- Al1 H6 La1 (R-3m), (0001) in-plane biaxial strain of -0.5%: MACE-MPA-0+D3(BJ) (machine-learned potential) energy relative to the unstrained cell 0.235 meV/atom, mean in-plane stress, positive in tension -0.810 GPa